First-principles data

- C2MoW(11-20) surface (P-6m2, hexagonal), 4.3 Å film: r2SCAN E_vac − E_F 4.41 eV
- Ti4Co7Ge6 (Im-3m), neutral Ti vacancy, 34-atom cell, from the pure elements: PBEsol defect formation enthalpy ΔH_f 2.86 eV